Calculated properties

Crystal & Symmetry & Method & Remark & Result \\
\hline
Cr3Si-type Nb3Rh & - & GGA-PBEsol & without LO-TO splitting & highest Γ-point phonon frequency 281 cm-1 \\
Hf5Cr intermetallic & P4/mmm, no. 123 & PBEsol+SOC & - & magnetization M 0.36 μB per atom \\
CoPt8 intermetallic & I4/mmm, no. 139 & WC & - & magnetization M 0.44 μB per atom \\
MgYAg2 intermetallic & Fm-3m, no. 225 & r²SCAN & - & density 6.468 g/cm³; mean NN distance 3.016 Å; lattice parameter along the a axis 6.964 Å; average Y-site bond length (8 nearest neighbors) 3.016 Å \\